First-principles data

According to DD-RSH-CAM, substitutional B on the O site in HfZrO$_{4}$ (No. 4) (an ordered alloy, on the 2a site with 2 Zr + 1 Hf + 1 O neighbours at a mean 2.21 Å) (remark: a charge may not be stable) has a zero phonon line (hole capture at charge +2) of 4.50 eV, a relaxation energy (hole capture at charge +2) of 1.35 eV, an emission peak if radiative (hole capture at charge +2) of 3.15 eV and an emission width at 300 K (hole capture at charge +2) of 0.83 eV.
According to ωB97M-V/SMD//B3LYP-D4 with no outer waters, aqueous [Sr(C2O4)(H2O)6] (square antiprismatic, singlet, ligand bound by 2 carboxyl O; ligand, in any protonation state: oxalate) has a HOMO energy of -9.310 eV, a LUMO energy (may be a diffuse state) of 0.394 eV, a continuum solvation energy of -424.2 kJ/mol and a dipole moment of 33.46 D.
At the r2SCAN+rVV10 level, vacancy-compensated Sr-doped Pca2₁ Hf$_{0.5}$Zr$_{0.5}$O$_{2}$, Sr on 6.25% of cation sites and vacancies on 3.12% of O sites ((001) film at -2% biaxial strain, one quasi-random Hf15Zr15Sr2O62 cell, single domain, axis 1 the long one and 3 along the polarization as counted from fluorite) (remark: not checked against measurements) shows an elastic constant C11 of 406 GPa, an elastic constant C22 of 338 GPa, an elastic constant C33 of 376 GPa, an elastic constant C23 of 130 GPa, an elastic constant C13 of 135 GPa and an elastic constant C12 of 176 GPa.
According to ωB97M-V//r2SCAN+rVV10, the reaction O-GaEt2* + H2O + H2O → O-GaEt(OH)* + C2H6 + H2O (co-reactant's ligand exchange; following O-H* + GaEt3 → O-GaEt2* + C2H6; the grafted Ga is bonded to one O and one OH of the surface) on α-cristobalite SiO2(101) with 4.9 single silanols per nm² (1.63 nm² cell) (remark: r2SCAN+rVV10 missed its lab check on barriers) has an activation barrier (from the adsorbed state) of 1.27 eV, a transition-state energy (relative to the separated reactants) of -0.13 eV and a reverse barrier (from the adsorbed products) of 0.89 eV.